At the SCAN level, AuPdV (Pmmm) (uniaxial [001] strain of -2%) shows a computed E_g of 0.0 eV.
According to r2SCAN, NbIr2 (P6/mmm) has a computed E_g of 0.0 eV.
At the HSE06 level, Pb3Cd2Se5 (R-3m) (on the lattice of Pb3Cd2S5) shows a computed E_g of 0.7 eV.
At the LDA level, BiFeCu (P4/nmm) (+1.6% [001] uniaxial strain, lateral dimensions fixed) shows a computed E_g of 0.0 eV.